Calculated properties

* LiCu2 (Fd-3m), (110) surface: DFT (r2SCAN) surface energy per unit area 1.32 J m-2